Simulation summary

With MACE-MPA-0 (machine-learned potential), we obtain for Ni5Sn in C2/m an arithmetic mean of the Voigt and Reuss shear moduli of 67.33 GPa, a VRH Young's modulus of 178.7 GPa, a Poisson's ratio (Voigt–Reuss–Hill average) of 0.327, a v_L (polycrystal) of 5.302 km/s, a polycrystalline transverse sound velocity of 2.687 km/s and an elastic Debye temperature θ_D of 389.2 K.

Calculations on Rh₂Co₈Ni in #12 with PET-OMat-S (machine-learned potential) yield an arithmetic mean of the Voigt and Reuss shear moduli of 84.60 GPa, a VRH Young's modulus of 215.0 GPa, a Poisson's ratio (Voigt–Reuss–Hill average) of 0.271, a v_L (polycrystal) of 5.295 km/s, a polycrystalline transverse sound velocity of 2.968 km/s and an elastic Debye temperature θ_D of 434.8 K.

With r2SCAN meta-GGA, we obtain for HfCrN in P4/nmm (remark: doubtful) an arithmetic mean of the Voigt and Reuss shear moduli of 131.5 GPa, a VRH Young's modulus of 338.6 GPa, a C44 of 76.06 GPa, a Poisson's ratio (Voigt–Reuss–Hill average) of 0.287, a v_L (polycrystal) of 6.203 km/s and a polycrystalline transverse sound velocity of 3.389 km/s.

With PET-OMat-S (machine-learned potential), we obtain for CoCu₃Al₆ in #156 an arithmetic mean of the Voigt and Reuss shear moduli of 67.51 GPa, a VRH Young's modulus of 168.6 GPa, a C11 of 199.7 GPa, a C12 of 80.27 GPa, a C13 of 48.48 GPa and a C33 of 252.6 GPa.

Calculations on Ba₂TiSnO₆ in #123 (in the Ba₂ZrSnO₆ lattice) with DFT (PBEsol) yield an arithmetic mean of the Voigt and Reuss shear moduli of 82.92 GPa, a VRH Young's modulus of 199.7 GPa, a C11 of 202.9 GPa, a C12 of 64.99 GPa and a C13 of 65.97 GPa.

With SevenNet-0 (machine-learned potential), we obtain for Ti₃WCu₃ in #160 (remark: doubtful: it relaxed to a cell whose proportions differ from the given one's by over 8%) an arithmetic mean of the Voigt and Reuss shear moduli of 24.70 GPa, a VRH Young's modulus of 69.92 GPa, a C11 of 175.8 GPa, a C12 of 111.4 GPa, a C13 of 114.9 GPa and a C33 of 214.3 GPa.

Calculations on HfNbO4 in C2/m with PET-OMat-S (machine-learned potential) yield an arithmetic mean of the Voigt and Reuss shear moduli of 37.74 GPa, a VRH Young's modulus of 105.3 GPa, a Poisson's ratio (Voigt–Reuss–Hill average) of 0.396, a v_L (polycrystal) of 5.788 km/s, a polycrystalline transverse sound velocity of 2.404 km/s and an elastic Debye temperature θ_D of 334.3 K.

With MACE-MPA-0 (machine-learned potential), we obtain for neodymium cuprate in #139 an arithmetic mean of the Voigt and Reuss shear moduli of 57.63 GPa, a VRH Young's modulus of 151.5 GPa, a C11 of 240.2 GPa, a C12 of 123.3 GPa, a C13 of 72.48 GPa and a C33 of 216.1 GPa.

With BEEF-vdW, we obtain for Fe₃Cu in #221 (remark: doubtful) an arithmetic mean of the Voigt and Reuss shear moduli of 32.50 GPa, a VRH Young's modulus of 90.77 GPa, a C11 of 155.7 GPa, a C12 of 150.8 GPa, a C13 of 136.8 GPa and a C33 of 159.1 GPa.

With PET-OMat-S (machine-learned potential), we obtain for TiFe2Si3 in Cmmm an arithmetic mean of the Voigt and Reuss shear moduli of 85.15 GPa, a VRH Young's modulus of 218.0 GPa, a Poisson's ratio (Voigt–Reuss–Hill average) of 0.280, a v_L (polycrystal) of 7.609 km/s, a polycrystalline transverse sound velocity of 4.205 km/s and an elastic Debye temperature θ_D of 578.6 K.

Calculations on Sr4SbPBr2 in P21/m with PET-OMat-S (machine-learned potential) yield an arithmetic mean of the Voigt and Reuss shear moduli of 12.31 GPa, a VRH Young's modulus of 31.22 GPa, a Poisson's ratio (Voigt–Reuss–Hill average) of 0.268, a v_L (polycrystal) of 3.166 km/s, a polycrystalline transverse sound velocity of 1.783 km/s and an elastic Debye temperature θ_D of 179.6 K.

Calculations on Cr3CoAl4 in P4/mmm with PET-OMat-S (machine-learned potential) yield an arithmetic mean of the Voigt and Reuss shear moduli of 75.32 GPa, a VRH Young's modulus of 187.7 GPa, a C11 of 188.2 GPa, a C12 of 76.42 GPa, a C13 of 104.0 GPa and a C33 of 164.3 GPa.

Calculations on MgHg₂ZnTe₄ in #82 with MACE-MPA-0 (machine-learned potential) yield an arithmetic mean of the Voigt and Reuss shear moduli of 15.11 GPa, a VRH Young's modulus of 39.88 GPa, a C11 of 48.96 GPa, a C12 of 30.19 GPa, a C13 of 30.94 GPa and a C33 of 49.19 GPa.

Calculations on Cs₂PtCl₄IBr in #107 with MACE-MPA-0 (machine-learned potential) yield an arithmetic mean of the Voigt and Reuss shear moduli of 5.09 GPa, a VRH Young's modulus of 12.58 GPa, a C11 of 19.37 GPa, a C12 of 5.91 GPa, a C13 of 4.09 GPa and a C33 of 9.53 GPa.

Calculations on Ca5Bi2O2 in P4/mmm with DFT (PBEsol) yield an arithmetic mean of the Voigt and Reuss shear moduli of 34.24 GPa, a VRH Young's modulus of 85.01 GPa, a C11 of 89.78 GPa, a C12 of 54.09 GPa and a C13 of 25.31 GPa.

With DFT (PBEsol), we obtain for Ga3Al2P2Sb3 in I-4m2 an arithmetic mean of the Voigt and Reuss shear moduli of 35.48 GPa, a VRH Young's modulus of 89.58 GPa, a C11 of 117.8 GPa, a C12 of 25.48 GPa and a C13 of 45.99 GPa.

With DFT (PBEsol), we obtain for Cs₅CuO₂Te in #123 an arithmetic mean of the Voigt and Reuss shear moduli of 7.27 GPa, a VRH Young's modulus of 19.48 GPa, a C11 of 35.16 GPa, a C12 of 9.30 GPa and a C13 of 14.06 GPa.

With SevenNet-0 (machine-learned potential), we obtain for Sr3Si2O7 in I4/mmm an arithmetic mean of the Voigt and Reuss shear moduli of 85.61 GPa, a VRH Young's modulus of 213.4 GPa, a maximum zone-centre phonon frequency ω_max of the modelled cell of 734.2 cm-1, a Poisson's ratio (Voigt–Reuss–Hill average) of 0.246, a v_L (polycrystal) of 6.965 km/s and a polycrystalline transverse sound velocity of 4.042 km/s.

With MACE-MPA-0 (machine-learned potential), we obtain for Cs₅AuAs₂ in #166 an arithmetic mean of the Voigt and Reuss shear moduli of 6.12 GPa, a VRH Young's modulus of 16.32 GPa, a C11 of 29.28 GPa, a C12 of 13.43 GPa, a C13 of 6.72 GPa and a C33 of 34.92 GPa.

With SevenNet-l3i5 (machine-learned potential), we obtain for RhNi4 in I4/mmm an arithmetic mean of the Voigt and Reuss shear moduli of 70.74 GPa, a VRH Young's modulus of 190.4 GPa, a C11 of 325.7 GPa, a C12 of 105.6 GPa, a C13 of 187.9 GPa and a C33 of 240.5 GPa.

With PET-OMat-S (machine-learned potential), we obtain for TiNi4Si5 in P4/mmm an arithmetic mean of the Voigt and Reuss shear moduli of 24.51 GPa, a VRH Young's modulus of 69.97 GPa, a C11 of 217.2 GPa, a C12 of 113.8 GPa, a C13 of 151.1 GPa and a C33 of 180.7 GPa.

Calculations on Ba₃Nb₂TiO₉ in #164 with MACE-MPA-0 (machine-learned potential) yield an arithmetic mean of the Voigt and Reuss shear moduli of 80.00 GPa, a VRH Young's modulus of 204.3 GPa, a C11 of 257.8 GPa, a C12 of 98.57 GPa, a C13 of 101.6 GPa and a C33 of 253.2 GPa.

With DFT (PBEsol), we obtain for In4PAsSb2 in Amm2 (at 1 GPa) an arithmetic mean of the Voigt and Reuss shear moduli of 22.92 GPa, a VRH Young's modulus of 60.37 GPa, a Poisson's ratio (Voigt–Reuss–Hill average) of 0.317, a v_L (polycrystal) of 3.909 km/s, a polycrystalline transverse sound velocity of 2.024 km/s and an elastic Debye temperature θ_D of 217.1 K.

Calculations on ordered Mg₀.₄Cd₀.₆S in #119 with r2SCAN meta-GGA yield an arithmetic mean of the Voigt and Reuss shear moduli of 18.52 GPa, a VRH Young's modulus of 50.38 GPa, a C11 of 91.72 GPa, a C12 of 36.30 GPa and a C13 of 53.24 GPa.

With PET-MAD-S 1.6 (machine-learned potential), we obtain for BaCaP in #129 an arithmetic mean of the Voigt and Reuss shear moduli of 22.77 GPa, a VRH Young's modulus of 57.23 GPa, a C11 of 70.23 GPa, a C12 of 20.07 GPa, a C13 of 26.20 GPa and a C33 of 66.92 GPa.

With MACE-MPA-0 (machine-learned potential), we obtain for ordered Sn₀.₅Si₃.₅C in #8 an arithmetic mean of the Voigt and Reuss shear moduli of 40.81 GPa, a VRH Young's modulus of 106.1 GPa, a Poisson's ratio (Voigt–Reuss–Hill average) of 0.300, a hardness (Vickers, empirical estimate) of 6.162 GPa, a v_L (polycrystal) of 6.609 km/s and a polycrystalline transverse sound velocity of 3.535 km/s.

Calculations on PInO₃ in #62 with SevenNet-l3i5 (machine-learned potential) yield an arithmetic mean of the Voigt and Reuss shear moduli of 41.68 GPa, a VRH Young's modulus of 106.5 GPa, a Poisson's ratio (Voigt–Reuss–Hill average) of 0.278, a v_L (polycrystal) of 5.074 km/s, a polycrystalline transverse sound velocity of 2.814 km/s and an elastic Debye temperature θ_D of 405.1 K.

With MACE-MPA-0 (machine-learned potential), we obtain for cubic pyrochlore calcium pyrotantalate an arithmetic mean of the Voigt and Reuss shear moduli of 94.18 GPa, a VRH Young's modulus of 232.0 GPa, a C11 of 254.6 GPa, a C12 of 89.12 GPa, a C44 of 102.7 GPa and a Poisson's ratio (Voigt–Reuss–Hill average) of 0.232.

Calculations on KAg₃ZnC₆N₆ in #149 with SevenNet-0 (machine-learned potential) yield an arithmetic mean of the Voigt and Reuss shear moduli of 5.15 GPa, a VRH Young's modulus of 14.49 GPa, a C11 of 23.80 GPa, a C12 of 16.86 GPa, a C13 of 37.72 GPa and a C33 of 104.7 GPa.

Calculations on WCu₃Ni₄ in #139 with EAM (force field) yield an arithmetic mean of the Voigt and Reuss shear moduli of 51.92 GPa, a VRH Young's modulus of 139.6 GPa, a C11 of 155.1 GPa, a C12 of 132.4 GPa, a C13 of 152.0 GPa and a C33 of 216.0 GPa.

With rVV10, we obtain for C₁₈H₁₄N₂O₂Te₂ in #14 an arithmetic mean of the Voigt and Reuss shear moduli of 5.55 GPa, a VRH Young's modulus of 14.91 GPa and a Poisson's ratio (Voigt–Reuss–Hill average) of 0.344.

With PET-OMAD-S (machine-learned potential), we obtain for Ba₂AgPd₃Al₄ in #115 an arithmetic mean of the Voigt and Reuss shear moduli of 16.87 GPa, a VRH Young's modulus of 46.89 GPa, a C11 of 100.8 GPa, a C12 of 46.24 GPa, a C13 of 64.25 GPa and a C33 of 88.61 GPa.